Calculated properties

Within r2SCAN+rVV10, the etch step (*Si)2(*SiH)Si• + F2(g) → (*Si)2(*SiH)SiF + F(g) (the dangling bond taking F from F2) on Si(100)(2×1) with two H atoms per dimer (one on each Si) (periodic slab with a lateral area of 1.18 nm²) (remark: other bonds change too) is found to have a ZPE correction to the reaction energy (separated reactants → separated products) of 0.01 eV.